At the transition-state theory on r²SCAN on r²SCAN+rVV10 geometries level, one HF molecule in vitreous SiO2 (remark: not checked against measurements; a learned potential made the glass; uncertain by an order of magnitude or more; a real film may be far more permeable; in some cells a lower path may be missing, or one of the path's saddles is unconfirmed, so the barrier may be too low) shows a log10 of the permeability coefficient in mol/(m·s·Pa) at infinite dilution and 200 °C, median over 5 simulation cells of -16.9, a log10 of the permeability coefficient in mol/(m·s·Pa) at infinite dilution and 400 °C, median over 5 simulation cells of -16.3 and a log10 of the permeability coefficient in mol/(m·s·Pa) at infinite dilution and 900 °C, median over 5 simulation cells of -15.5.
At the transition-state theory on r²SCAN+rVV10 level, one NH3 molecule in amorphous organosilicate dielectric (SiCOH) with a CH2 bridge fraction of 0.25 (model composition Si32C16O48H32) (at the limiting aperture of a single model cell, centered 0.84 Å from the closest atom of the undeformed glass, with a nearest contact of 1.97 Å from diffusant H to network H) (remark: not checked against measurements; the glass is a bond-switching model; what the saddle joins is unconfirmed; a lower path may be missing; the top is approximate, as no saddle converged; uncertain by an order of magnitude or more; a real film may be far more permeable) shows a log10 P at 200 °C for that cell (dilute-gas permeability P in mol/(m·s·Pa)) of -23.8 and a log10 P at 400 °C for that cell (dilute-gas permeability P in mol/(m·s·Pa)) of -21.2.
At the transition-state theory on r²SCAN+rVV10 level, one CH4 molecule in OSG (SiCOH) with one methyl group per Si atom (modeled as Si22C22O33H66) (single-cell bottleneck, center-to-nearest-atom distance 1.79 Å in the pristine glass, closest approach 2.25 Å between H and O) (remark: not checked against measurements; the glass is a bond-switching model; one of the path's saddles is unconfirmed, so the barrier may be too low; a lower path may be missing; uncertain by an order of magnitude or more; a real film may be far more permeable) shows a log10 P at 25 °C for that cell (dilute-gas permeability P in mol/(m·s·Pa)) of -21.0, a log10 P at 200 °C for that cell (dilute-gas permeability P in mol/(m·s·Pa)) of -18.6 and a log10 P at 400 °C for that cell (dilute-gas permeability P in mol/(m·s·Pa)) of -17.3.
According to transition-state theory on r²SCAN+rVV10, one CO molecule in hydrogen-free a-SiOC containing 9 at.% carbon (Si42C10O64 cell) (remark: not checked against measurements; the glass is a bond-switching model; for the intact gas, which may also react with the glass; uncertain by an order of magnitude or more; a real film may be far more permeable) has a log10 of the permeability coefficient in mol/(m·s·Pa) at infinite dilution and 25 °C, median over 5 simulation cells of -24.4, a log10 of the permeability coefficient in mol/(m·s·Pa) at infinite dilution and 200 °C, median over 5 simulation cells of -21.1, a log10 of the permeability coefficient in mol/(m·s·Pa) at infinite dilution and 400 °C, median over 5 simulation cells of -19.3 and a log10 of the permeability coefficient in mol/(m·s·Pa) at infinite dilution and 900 °C, median over 5 simulation cells of -17.4.
According to transition-state theory on r²SCAN+rVV10, one He atom in amorphous SiCN:H with a hydrogen content of 21 at.% (simulation cell Si46N32C26H28) (remark: not checked against measurements; the glass is a bond-switching model; uncertain by an order of magnitude or more; a real film may be far more permeable) has a log10 of the permeability coefficient in mol/(m·s·Pa) at infinite dilution and 25 °C, median over 5 simulation cells of -24.6, a log10 of the permeability coefficient in mol/(m·s·Pa) at infinite dilution and 200 °C, median over 5 simulation cells of -20.4 and a log10 of the permeability coefficient in mol/(m·s·Pa) at infinite dilution and 400 °C, median over 5 simulation cells of -18.3.
At the transition-state theory on rev-vdW-DF2 on r²SCAN+rVV10 geometries level, one NH3 molecule in amorphous SiO2 with one OH group to six Si (modelled as Si36O75H6) (remark: not checked against measurements; the glass is a bond-switching model; may hold only below about 10^-1 Pa; uncertain by an order of magnitude or more; a real film may be far more permeable; in some cells what the saddle joins is unconfirmed, or the barrier is only a lower bound for its path, or a lower path may be missing, or one of the path's saddles is unconfirmed, so the barrier may be too low) shows a log10 of the permeability coefficient in mol/(m·s·Pa) at infinite dilution and 25 °C, median over 5 simulation cells of -24.6.
At the transition-state theory on r²SCAN on r²SCAN+rVV10 geometries level, one Xe atom in vitreous Si4O5N2 (remark: not checked against measurements; a learned potential made the glass; uncertain by an order of magnitude or more; a real film may be far more permeable) shows a log10 of the permeability coefficient in mol/(m·s·Pa) at infinite dilution and 25 °C, median over 5 simulation cells of -99.8, a log10 of the permeability coefficient in mol/(m·s·Pa) at infinite dilution and 200 °C, median over 5 simulation cells of -68.2, a log10 of the permeability coefficient in mol/(m·s·Pa) at infinite dilution and 400 °C, median over 5 simulation cells of -52.2 and a log10 of the permeability coefficient in mol/(m·s·Pa) at infinite dilution and 900 °C, median over 5 simulation cells of -36.0.
At the transition-state theory on r²SCAN+rVV10 level, one HCl molecule in porous OSG (SiCOH) with CH3/Si = 2/3 (Si27C18O45H54 cell) (at the limiting aperture of a single model cell, centered 3.18 Å from the closest atom of the undeformed glass, with a nearest contact of 2.12 Å from diffusant H to network H) (remark: not checked against measurements; the glass is a bond-switching model; may hold only below about 10^5 Pa; the top is approximate, as no saddle converged; uncertain by an order of magnitude or more; a real film may be far more permeable) shows a log10 P at 25 °C for that cell (dilute-gas permeability P in mol/(m·s·Pa)) of -11.1.
At the transition-state theory on r²SCAN+rVV10 level, one He atom in vitreous Zr2Al2O7 (one amorphous cell, at its Al2Zr2O4 ring bottleneck, nearest atom 1.61 Å from the center in the gas-free matrix, minimum penetrant–matrix distance He–O 2.04 Å) (remark: not checked against measurements; a learned potential made the glass; bonds of the glass change; uncertain by an order of magnitude or more; a real film may be far more permeable) shows a log10 P at 25 °C for that cell (dilute-gas permeability P in mol/(m·s·Pa)) of -49.8, a log10 P at 200 °C for that cell (dilute-gas permeability P in mol/(m·s·Pa)) of -36.4 and a log10 P at 400 °C for that cell (dilute-gas permeability P in mol/(m·s·Pa)) of -29.6.
At the transition-state theory on r²SCAN+rVV10 level, one H2O molecule in vitreous HfAl2O5 (remark: not checked against measurements; a learned potential made the glass; may hold only below about 10^-1 Pa; for the intact gas, which may also react with the glass; may be too low, as a cell with no path isn't counted; uncertain by an order of magnitude or more; a real film may be far more permeable; in some cells the gas reacts beyond the saddle) shows a log10 of the permeability coefficient in mol/(m·s·Pa) at infinite dilution and 25 °C, median over 2 simulation cells of -45.1.
According to transition-state theory on PBE0-D3(BJ) on r²SCAN+rVV10 geometries, one Cl2 molecule in borophosphosilicate glass (Si28B6P4O75, B:P:Si = 3:2:14) (remark: not checked against measurements; the glass is a bond-switching model; may hold only below about 10^5 Pa; uncertain by an order of magnitude or more; a real film may be far more permeable; in some cells a lower path may be missing) has a log10 of the permeability coefficient in mol/(m·s·Pa) at infinite dilution and 25 °C, median over 5 simulation cells of -42.7.
At the transition-state theory on r²SCAN+rVV10 level, one H2O molecule in amorphous Si40C44H60 (SiC:H, [H] = 42 at.%) (at the limiting aperture of a single model cell, centered 1.59 Å from the closest atom of the undeformed glass, with a nearest contact of 1.77 Å from diffusant H to network H) (remark: not checked against measurements; the glass is a bond-switching model; may hold only below about 10^5 Pa; what the saddle joins is unconfirmed; the barrier is only a lower bound for its path; a lower path may be missing; uncertain by an order of magnitude or more; a real film may be far more permeable) shows a log10 P at 25 °C for that cell (dilute-gas permeability P in mol/(m·s·Pa)) of -22.8.
At the transition-state theory on r²SCAN+rVV10 level, one CO molecule in amorphous hydrogenated carbon (a-C:H) containing 36 at.% hydrogen (C96H54 model) (at the diffusion bottleneck of one model cell, within a ring of 17 carbon atoms, centred 1.63 Å from the nearest atom of the undistorted glass, with a closest contact of 2.03 Å between O and H) (remark: not checked against measurements; the glass is a bond-switching model; for the intact gas, which may also react with the glass; uncertain by an order of magnitude or more; a real film may be far more permeable) shows a log10 P at 25 °C for that cell (dilute-gas permeability P in mol/(m·s·Pa)) of -45.4, a log10 P at 200 °C for that cell (dilute-gas permeability P in mol/(m·s·Pa)) of -34.5 and a log10 P at 400 °C for that cell (dilute-gas permeability P in mol/(m·s·Pa)) of -28.9.
At the transition-state theory on r²SCAN+rVV10 level, one Ar atom in vitreous GeS2 (single-cell bottleneck, center-to-nearest-atom distance 2.53 Å in the pristine glass, closest approach 3.02 Å between Ar and S) (remark: not checked against measurements; a learned potential made the glass; the top is approximate, as no saddle converged; uncertain by an order of magnitude or more; a real film may be far more permeable) shows a log10 P at 25 °C for that cell (dilute-gas permeability P in mol/(m·s·Pa)) of -23.4, a log10 P at 200 °C for that cell (dilute-gas permeability P in mol/(m·s·Pa)) of -19.9 and a log10 P at 400 °C for that cell (dilute-gas permeability P in mol/(m·s·Pa)) of -18.1.
According to transition-state theory on r²SCAN+rVV10, one Cl2 molecule in H-containing amorphous SiOCN (11 at.% H, simulated as Si40O40N18C10H14) (at the limiting constriction of one cell, ringed by 8 Si, 1 C, 2 N and 5 O atoms, centre 2.14 Å from the nearest atom of the unperturbed matrix, nearest contact Cl–H at 2.41 Å) (remark: not checked against measurements; the glass is a bond-switching model; may hold only below about 10^4 Pa; for the intact gas, which may also react with the glass; uncertain by an order of magnitude or more; a real film may be far more permeable) has a log10 P at 25 °C for that cell (dilute-gas permeability P in mol/(m·s·Pa)) of -26.1.
According to transition-state theory on r²SCAN+rVV10, one Ar atom in FSG (SiOF) with 7 at.% F (modeled as Si36F8O68) (remark: not checked against measurements; the glass is a bond-switching model; uncertain by an order of magnitude or more; a real film may be far more permeable) has a log10 of the permeability coefficient in mol/(m·s·Pa) at infinite dilution and 200 °C, median over 5 simulation cells of -21.0, a log10 of the permeability coefficient in mol/(m·s·Pa) at infinite dilution and 400 °C, median over 5 simulation cells of -18.9 and a log10 of the permeability coefficient in mol/(m·s·Pa) at infinite dilution and 900 °C, median over 5 simulation cells of -16.7.
At the transition-state theory on r²SCAN+rVV10 level, one HCl molecule in carbon-doped oxide (SiCOH) with one CH3 for every three Si (amorphous Si30C10O55H30 model) (at the limiting aperture of a single model cell, centered 1.31 Å from the closest atom of the undeformed glass, with a nearest contact of 2.37 Å from diffusant H to network H) (remark: not checked against measurements; the glass is a bond-switching model; may hold only below about 10^5 Pa; what the saddle joins is unconfirmed; a lower path may be missing; the top is approximate, as no saddle converged; uncertain by an order of magnitude or more; a real film may be far more permeable) shows a log10 P at 25 °C for that cell (dilute-gas permeability P in mol/(m·s·Pa)) of -24.2.
At the transition-state theory on r²SCAN+rVV10 level, one Ar atom in amorphous SiBCN with 8% H (modelled as Si28B24N54C8H10) (at one cell's bottleneck, in a ring of 5 Si, 4 B, 1 C and 8 N atoms, centred 1.71 Å from the nearest atom of the undisturbed glass, closest contact Ar to H 1.91 Å) (remark: not checked against measurements; the glass is a bond-switching model; uncertain by an order of magnitude or more; a real film may be far more permeable) shows a log10 P at 200 °C for that cell (dilute-gas permeability P in mol/(m·s·Pa)) of -21.4 and a log10 P at 400 °C for that cell (dilute-gas permeability P in mol/(m·s·Pa)) of -19.1.
According to transition-state theory on r²SCAN+rVV10, one CO2 molecule in amorphous SiCN:H with a hydrogen content of 39 at.% (simulation cell Si36N22C28H54) (single-cell bottleneck, center-to-nearest-atom distance 2.18 Å in the pristine glass, closest approach 2.37 Å between O and H) (remark: not checked against measurements; the glass is a bond-switching model; may hold only below about 10^4 Pa; for the intact gas, which may also react with the glass; the top is approximate, as no saddle converged; uncertain by an order of magnitude or more; a real film may be far more permeable) has a log10 P at 25 °C for that cell (dilute-gas permeability P in mol/(m·s·Pa)) of -13.9.
According to transition-state theory on r²SCAN on r²SCAN+rVV10 geometries, one Kr atom in vitreous Al2O3 (remark: not checked against measurements; a learned potential made the glass; uncertain by an order of magnitude or more; a real film may be far more permeable; in some cells the gas only turns or shifts at the saddle, or one of the path's saddles is unconfirmed, so the barrier may be too low, or a lower path may be missing, or the top is approximate, as no saddle converged) has a log10 of the permeability coefficient in mol/(m·s·Pa) at infinite dilution and 25 °C, median over 5 simulation cells of -129.6, a log10 of the permeability coefficient in mol/(m·s·Pa) at infinite dilution and 200 °C, median over 5 simulation cells of -87.0 and a log10 of the permeability coefficient in mol/(m·s·Pa) at infinite dilution and 400 °C, median over 5 simulation cells of -65.3.
At the transition-state theory on r²SCAN+rVV10 level, one He atom in vitreous TiO2 (at the bottleneck of one simulation cell, within a ring of 4 Ti and 4 O, centered 1.87 Å from the nearest atom of the unperturbed glass, shortest contact He···O 2.00 Å) (remark: not checked against measurements; a learned potential made the glass; uncertain by an order of magnitude or more; a real film may be far more permeable) shows a log10 P at 25 °C for that cell (dilute-gas permeability P in mol/(m·s·Pa)) of -35.7, a log10 P at 200 °C for that cell (dilute-gas permeability P in mol/(m·s·Pa)) of -27.3 and a log10 P at 400 °C for that cell (dilute-gas permeability P in mol/(m·s·Pa)) of -23.1.
At the transition-state theory on r²SCAN+rVV10 level, one H2O molecule in phosphosilicate glass (PSG) with P:Si = 1:8 (Si32P4O74 model) (remark: not checked against measurements; the glass is a bond-switching model; may hold only below about 10^4 Pa; uncertain by an order of magnitude or more; a real film may be far more permeable; in some cells a lower path may be missing, or one of the path's saddles is unconfirmed, so the barrier may be too low) shows a log10 of the permeability coefficient in mol/(m·s·Pa) at infinite dilution and 25 °C, median over 5 simulation cells of -19.3.
According to transition-state theory on r²SCAN on r²SCAN+rVV10 geometries, one H2 molecule in borosilicate glass (Si30B8O72 model, Si:B = 15:4) (remark: not checked against measurements; the glass is a bond-switching model; uncertain by an order of magnitude or more; a real film may be far more permeable; in some cells one of the path's saddles is unconfirmed, so the barrier may be too low) has a log10 of the permeability coefficient in mol/(m·s·Pa) at infinite dilution and 25 °C, median over 5 simulation cells of -21.6, a log10 of the permeability coefficient in mol/(m·s·Pa) at infinite dilution and 200 °C, median over 5 simulation cells of -18.4, a log10 of the permeability coefficient in mol/(m·s·Pa) at infinite dilution and 400 °C, median over 5 simulation cells of -16.8 and a log10 of the permeability coefficient in mol/(m·s·Pa) at infinite dilution and 900 °C, median over 5 simulation cells of -15.0.
According to transition-state theory on r²SCAN+rVV10, one He atom in vitreous HfSiO4 (one amorphous cell, at its Hf2Si4O6 ring bottleneck, nearest atom 1.93 Å from the center in the gas-free matrix, minimum penetrant–matrix distance He–O 2.18 Å) (remark: not checked against measurements; a learned potential made the glass; uncertain by an order of magnitude or more; a real film may be far more permeable) has a log10 P at 25 °C for that cell (dilute-gas permeability P in mol/(m·s·Pa)) of -22.1, a log10 P at 200 °C for that cell (dilute-gas permeability P in mol/(m·s·Pa)) of -18.8, a log10 P at 400 °C for that cell (dilute-gas permeability P in mol/(m·s·Pa)) of -17.2 and a log10 P at 900 °C for that cell (dilute-gas permeability P in mol/(m·s·Pa)) of -15.4.